First-principles data

| compound | system | method | remark | surface-normal component of the infrared intensity per cell [km/mol] |
|---|---|---|---|---|
| α-cristobalite SiO₂(101) surface with 4.9 single silanol groups per nm² | band of the bend of OH bonded to Si (mixed with the motion of the slab's own bonds; the lower in wavenumber of 2 such; one mode per cell) at the reacting site after the step O-H* + SiH2I2 → O-SiH2I* + HI, simulation cell of 1.6 nm² | rev-vdW-DF2 | not checked against measurements; the product may have lower forms; less sure, as it couples to atoms that were held | 3.0 |